Computed values

r2SCAN+rVV10 run on Ba5PbSr2Ta4O18 (No. 174) (remark: doubtful: the cell and its end members may not have kept one structure) finished: alloy formation enthalpy from the P63/m parent compounds Ba3SrTa2O9 and Pb3SrTa2O9 = 9.073 meV/atom
LDA run on Ba3Pb3Sr2Ta4O18 (No. 174) (remark: doubtful: it includes the strain energy of another functional's geometry) finished: alloy formation enthalpy from the P63/m parent compounds Ba3SrTa2O9 and Pb3SrTa2O9 = 5.212 meV/atom